Crystal	Symmetry	Case	Theory	Remark	Result
amorphous Zr2Al2O7 with one added Ni atom	-	q = -1, midgap Fermi level, mean over the most stable site in each supercell	PBEsol on r2SCAN geometries	not checked against measurements; a learned potential made the glass; charge or spin leaves the guest in some cells	dissolution energy relative to bulk Ni 3.74 eV; E_sol vs. isolated Ni atom -1.72 eV
I elimination from adsorbed SiFI2 to adsorbed SiFI on Si-terminated ZrSi2(021) (lattice axes c < a < b)	-	-	harmonic transition-state theory on optB88-vdW//rev-vdW-DF2	the same calculation in rev-vdW-DF2 missed its lab check on barriers	200 °C forward rate constant, log10(k/s⁻¹) 10.1; 300 °C forward rate constant, log10(k/s⁻¹) 10.6; 400 °C forward rate constant, log10(k/s⁻¹) 10.9; log10 of the backward rate constant in site⁻¹ s⁻¹ at 300 °C and unit coverages 3.0
rhodium silicide	Pnma	P on Si's site near Si on Rh's site	r2SCAN	-	relaxation volume V_rel calculated with a supercell of 192 lattice sites 1.8 Å³; shortest defect–Rh distance 2.39 angstrom; Q_Bader(P), defect atom -0.23 e
germanium	-	Cr on a lattice site (CrGe), at the measured lattice, charge -1, spin 3/2, about C3v symmetry, nucleus: Ge with 3 Ge at 2.43 Å and 1 Cr at 2.45 Å, 2.45 Å from the atom with the most spin	HSE06	may be spin-contaminated; sensitive to the k-mesh; the isotropic part lacks core polarization	⁷³Ge A-tensor principal component with the smallest absolute value 12.1 MHz; ⁷³Ge principal hyperfine coupling constant of intermediate magnitude 12.1 MHz; principal component of A(⁷³Ge) with the largest absolute value 14.1 MHz